DFT results

Crystal & Space group & Theory & Result \\
\hline
Al3Mg2Pt4 & Cmce, No. 64 & r²SCAN & DOS at the Fermi level 0.32 per eV per atom \\
Ga2La2NiPd3 & P3m1, No. 156 & r²SCAN & formation energy from the elements -0.8 eV per atom \\